DFT results

With r2SCAN+U+rVV10, we obtain for triclinic CsSn2VBr8 (cesium tin vanadium bromide) in P-1, #2 a hole effective mass along a direction 3° from [1−1−1] of 1.5 m_0, a hole effective mass along a direction 26° from [110] of 1.7 m_0 and a hole effective mass along a direction 12° from [01−1] of 5.7 m_0.
Calculations on monoclinic SrO2 (strontium oxide) in C2/c, #15 with DFT (r2SCAN) yield a hole effective mass at 28° from the c axis of 1.6 m_0, a mh* (28° from a*) of 7.0 m_0 and a b-axis hole mass mh,b of 8.5 m_0.
With r2SCAN+rVV10, we obtain for monoclinic Cu3InTiTe4 (copper indium titanium telluride) in P21/m, #11 a b-axis hole mass mh,b of 0.33 m_0, a hole mass 8° off the a-axis of 0.53 m_0 and a hole effective mass at 8° from the c* axis of 3.5 m_0.
With r2SCAN+U+rVV10, we obtain for tetragonal K2VBr4F2 in I4/mmm, #139 a hole effective mass in the ab plane of 0.76 m_0 and a c-axis hole mass mh,c of 8.9 m_0.